We ran r²SCAN on Sc4Ni5Al in P4/mmm and found that its dNN(Ni–Al) is 2.55 angstrom and its dNN(Sc–Ni) is 2.68 angstrom.
When intermetallic Sc3MnFe8 in R3m is calculated with r²SCAN, the shortest Fe–Fe distance is 2.46 angstrom, the dNN(Sc–Fe) is 2.83 angstrom and the dNN(Mn–Fe) is 2.86 angstrom.
We ran r2SCAN+rVV10 on ordered NaI0.75Br0.25 in P2/c and found that its dNN(Na–Br) is 3.03 angstrom and its dNN(Na–I) is 3.11 angstrom.
We ran r²SCAN on Hf2Rh3Ga in P-3m1 and found that its dNN(Rh–Ga) is 2.66 angstrom and its dNN(Hf–Rh) is 2.67 angstrom.
We ran r²SCAN on Ba2Mg3AlGe4 in P-4m2 and found that its dNN(Mg–Ge) is 2.71 angstrom, its dNN(Al–Ge) is 2.74 angstrom and its dNN(Ba–Ge) is 3.56 angstrom.
We ran r²SCAN on intermetallic Y2AuZn3Al4 in P-4m2 and found that its dNN(Zn–Al) is 2.42 angstrom, its dNN(Au–Al) is 2.53 angstrom and its dNN(Y–Zn) is 3.16 angstrom.
When calcium bismuth indium bromide (CaBiInBr6) in P-31c is calculated with r2SCAN+rVV10, the dNN(Bi–Br) is 2.87 angstrom, the dNN(Ca–Br) is 2.89 angstrom and the dNN(In–Br) is 3.23 angstrom.
When sodium manganese bromide (NaMn5Br12) in C2/m is calculated with r2SCAN+U+rVV10, the dNN(Mn–Br) is 2.59 angstrom and the dNN(Na–Br) is 2.85 angstrom.